Calculated properties

| Compound | Symmetry | Case | Method | Result |
|---|---|---|---|---|
| AuZnGa | - | film with its surfaces parallel to the (10-10) planes, around 12 Å in thickness, indices relative to the ordered structure's axes, outermost Au exchanged for Ag | vdW-DF2 | E_vac − E_F 4.39 eV |
| (001) BC8 carbon surface | - | H-passivated thin film, t = 6.7 Å | HSE06@PBE | ionisation energy 4.19 eV |
| (110) γ-titanium aluminide surface | - | 12.0 Å slab | DFT-PBE | average distance from each atom to its closest neighbor 2.802 Å; height difference between the highest and lowest nuclei in the film 9.960 Å; minimum nearest-neighbour distance 2.791 Å |
| Zr3C2 | R-3c | (0001) surface, 5.4 Å film | DFT-PBEsol | E_vac − E_F 4.20 eV |